{"formula": "the reaction Ru(EtCp)2* → Ru(EtCp)* + (EtCp)* on Ru(0001) precovered with 7.5 NH per nm²", "case": "1.59 nm² cell", "xc": "optB88-vdW//rev-vdW-DF2", "remark": "the same calculation in rev-vdW-DF2 missed its lab check on clean surfaces' barriers; a lower path, on which other bonds change too, may exist; the path may rise further; only an estimate, as no saddle converged", "forward activation barrier from the adsorbed reactant [eV]": 2.43, "E_TS − E(gas-phase reactant) [eV]": 1.10}
{"formula": "reaction Ni(acac)2* → Ni(CH3C(O)CC(CH3)O)(acac)* + H* on Al/Ni-terminated NiAl(110) precovered with 2.4 CH3 per nm²", "case": "1.64 nm² cell, acac: acetylacetonate", "xc": "rev-vdW-DF2", "remark": "this method missed its lab check on clean surfaces' barriers", "forward activation barrier from the adsorbed reactant [eV]": 1.85, "change in transition-state energy from the clean surface, with both energies relative to the gas [eV]": 0.04}
{"formula": "reaction Ti(C2H5)CpCl2* → TiCpCl2* + C2H5* on Al-terminated Al3Ti(110)", "xc": "r²SCAN+rVV10//rev-vdW-DF2", "remark": "the same calculation in rev-vdW-DF2 missed its lab check; a bond is so stretched that an adsorbate may be little more than its pieces; may include the slab's own magnetism; the barrier may be far too high, as the path may not begin at the reactant's lowest pose", "forward activation barrier from the adsorbed reactant [eV]": 0.76}
{"formula": "SiH3N(CH3)2* → SiH2N(CH3)2* + H* on the Si/Ti-terminated C54-TiSi2(131) surface (lattice parameters a < b < c)", "xc": "r²SCAN+rVV10//rev-vdW-DF2", "remark": "the same calculation in rev-vdW-DF2 missed its lab check", "forward activation barrier from the adsorbed reactant [eV]": 0.01, "E_TS − E(gas-phase reactant) [eV]": -1.94}
{"formula": "the reaction AlF3* → AlF2* + F* on Mo(110)", "xc": "RPBE//rev-vdW-DF2", "forward activation barrier from the adsorbed reactant [eV]": 0.56, "E_TS − E(gas-phase reactant) [eV]": -0.73}
{"formula": "cleavage of adsorbed Zn(C2H5)(hfac) into surface-bound Zn(C2H5) and hexafluoroacetylacetonate fragments on Ir(111)", "case": "hfac: hexafluoroacetylacetonate", "xc": "optB88-vdW//rev-vdW-DF2", "remark": "the same calculation in rev-vdW-DF2 missed its lab check", "forward activation barrier from the adsorbed reactant [eV]": 0.36, "E_TS − E(gas-phase reactant) [eV]": -2.24}
{"formula": "CH2OH(a) → HCHO(a) + H(a) on the Co(0001) facet", "xc": "r²SCAN+rVV10//rev-vdW-DF2", "remark": "the same calculation in rev-vdW-DF2 missed its lab check", "forward activation barrier from the adsorbed reactant [eV]": 0.81}
{"formula": "reaction RhCp(CO)* → Rh(CO)* + (Cp)* on Al/Rh-terminated RhAl(110)", "xc": "r²SCAN+rVV10//rev-vdW-DF2", "remark": "the same calculation in rev-vdW-DF2 missed its lab check", "forward activation barrier from the adsorbed reactant [eV]": 0.94}
{"formula": "the reaction B2* → 2 B* on Al-terminated θ-CuAl2(001)", "xc": "r²SCAN+rVV10//rev-vdW-DF2", "remark": "the same calculation in rev-vdW-DF2 missed its lab check; the saddle has no imaginary mode on a rigid slab; the surface itself rearranges; the barrier may be too low, as DFT didn't follow the whole path", "forward activation barrier from the adsorbed reactant [eV]": 1.05}
{"formula": "reaction Mo((CH3)3CNH)((CH3)3CN)(NH2)* → Mo((CH3)3CN)2(NH2)* + H* on Mo/N-terminated β-Mo2N(001)", "xc": "optB88-vdW//rev-vdW-DF2", "remark": "the same calculation in rev-vdW-DF2 missed its lab check; the program warned about an electronic state; the barrier may be too low, as DFT didn't follow the whole path", "forward activation barrier from the adsorbed reactant [eV]": 0.80}
{"formula": "reaction Ti(N(CH3)2)2(NH3)* → Ti(N(CH3)2)(NH3)* + N(CH3)2* on N/Ti-terminated TiN(100)", "xc": "optB88-vdW//rev-vdW-DF2", "remark": "the same calculation in rev-vdW-DF2 missed its lab check; a lower path, on which other bonds change too, may exist", "forward activation barrier from the adsorbed reactant [eV]": 1.72}
{"formula": "the reaction SiHCH3* → CH3* + SiH* on Co/Si-terminated CoSi(100)", "xc": "rev-vdW-DF2", "remark": "this method missed its lab check", "forward activation barrier from the adsorbed reactant [eV]": 0.99}